the aqueous equilibrium [Au(H2O)4]³⁺ + C2H3N3 ⇌ [Au(C2H3N3)(H2O)3]³⁺ + H2O, ligand, in any protonation state: 1,2,4-triazole
functional: ωB97M-V/SMD//B3LYP-D4 with no outer waters
remark: this method missed its lab check; the method's mean absolute error on like measurements is 8.1 log units
log10 of the complex formation constant at 25 °C: 15.7
standard molar Gibbs energy of reaction at 25 °C: -89.7 kJ/mol

(2×2)-O/Ru(0001) (0.25 ML, hcp hollow), C atom (in C8H13Pt; bonded to 3 H and Pt; one of 2 alike) of the adsorbed product of the step Pt(MeCp)Me3 → Pt(MeCp)Me2* + Me*, surface coverage 0.99 nm⁻²
functional: r2SCAN+rVV10
remark: the product may have lower forms
d(C–H): 1.09 Å
d(C–Pt): 2.08 Å
height h above the top non-H atom of the adsorbate-free slab: 1.8 Å

GaMe3 adsorbed on bare TiN(111), ending in Ti, coverage 1.08 per nm², intact
functional: r2SCAN+rVV10
remark: the slab's magnetism is unchecked; the slab's magnetism is probably much exaggerated; at best metastable, as a reacted form is lower in r2SCAN+rVV10
shortest interfacial Ga-Ti bond, adsorbate Ga to substrate Ti: 2.69 Å
shortest interfacial C-Ti bond, adsorbate C to substrate Ti: 2.61 Å
shortest interfacial H-Ti bond, adsorbate H to substrate Ti: 2.15 Å
largest adsorption-induced change in Ga-C bond length: 0.058 Å
largest adsorption-induced change in C-H bond length: 0.031 Å

NiAl(110) (clean surface), surface Al atom (bonded to 6 Ni and 4 Al, and to O of the adsorbate; 0.1 Å above the adsorbate-free surface's top heavy atom; one of 2 alike) beside adsorbed atomic O, surface coverage 1.08 nm⁻²
functional: r2SCAN+rVV10
Al-Ni bond length (min): 2.45 Å
longest Al–Ni bond length: 2.64 Å
length of the shortest aluminum–aluminum bond: 2.85 Å
max. Al-Al bond distance: 2.98 Å
Al(surface)-O(adsorbate) bond distance: 1.80 Å

a free-standing (001) film of 6 cation layers cut from polar orthorhombic (Pca21) Hf0.5Zr0.5O2, polar axis c, Hf and Zr in alternate planes, with 1 × (3 O replaced by 2 N) on each face per 26 Å² cell, faces named by its polarization as cut
functional: one-shot HSE06 on r2SCAN+rVV10 orbitals and geometries
remark: not checked against measurements; the film left that phase as it relaxed, and what it became depends on the search
area-normalized excess energy ΔE/2A (average of both faces, relative to the crystal and free NH3 and H2O at 0 K): 4.549 J m-2
E_rel w.r.t. bulk monoclinic P21/c, NH3(g) and H2O(g) at 0 K: 1318.2 meV per cation

substitutional Cu on an Ga site with added H near the amorphous Al2O3/amorphous InGaZnO4 interface, 1.9 angstroms inside the InGaZnO4 (amorphous) from interface 1
functional: TASK
remark: one site in one model; the glass itself may hold the carrier; the same calculation in HSE06 missed its lab check
0/-1 CTL referenced to the VBM of amorphous InGaZnO4: 2.05 eV

amorphous In-Zn mixed oxide with a molar In-to-Zn ratio of 1:1, H atom (neighbours Zn at 1.72 Å (which has 4 O), Zn at 1.78 Å (4 O), In at 2.43 Å (5 O); nearest O at 2.49 and 2.52 Å) at interstitial H (charge 0; as H on metal; nearest metals Zn at 1.7 Å, Zn at 1.8 Å, In at 2.4 Å, Zn at 3.2 Å and In at 3.3 Å)
functional: LAK on r2SCAN geometries
remark: a learned potential made the glass; the structure isn't a minimum in HSE06; this form is never the stable one in HSE06
local s spin magnetization inside the PAW sphere: 0.114 electrons

isolated Na⁰–I⁰ atom pair, zero of energy at infinitely separated atoms, lowest electronic state obtained
functional: scalar-relativistic r2SCAN
remark: not checked against measurements
interaction energy at a separation of 0.2 Å: 10334.3 eV
interaction energy at a separation of 0.25 Å: 6372.2 eV
interaction energy at a separation of 0.3 Å: 4235.5 eV
interaction energy at a separation of 0.35 Å: 2956.7 eV
interaction energy at a separation of 0.4 Å: 2102.8 eV
interaction energy at a separation of 0.45 Å: 1519.3 eV

adsorption structure of SiCl4 on bare, non-hydroxylated β-Ga2O3(010), coverage 0.73 per nm², reacted: split into SiCl2 (on O) and 2 × Cl (on Ga), 2 Si-Cl bonds opened
functional: ωB97M-V//r2SCAN+rVV10
remark: not checked against measurements; the surface is metastable, as it has a lower form; other products may be lower
adsorption energy with surface reaction, referenced to the gas-phase molecule (exothermic negative): -5.36 eV

diamond cubic Si [Fd-3m], Pt on Si's site next to Zn on Si's site, net spin 0 μB at charge 0 and 1 μB at charge -1
functional: hybrid DFT (HSE06)
remark: such barriers missed their lab check, and real ones can be far lower
Marcus activation energy for electron capture by the defect in charge state 0: 0.01 eV

decomposition of adsorbed Al(CH3)Cl2 to adsorbed AlCl2 and adsorbed CH3 on the Ni(111) surface
functional: r2SCAN+rVV10//rev-vdW-DF2
remark: this method puts whole depositions too far uphill; a bond is so stretched that an adsorbate may be little more than its pieces
ΔrE for separately adsorbed species: 0.01 eV

MoO2(acac)(ads) → MoO2(ads) + acac(ads) on Mo(111), acac: acetylacetonate
functional: r2SCAN+rVV10//rev-vdW-DF2
remark: this method puts whole depositions too far uphill
ΔrE for separately adsorbed species: -0.59 eV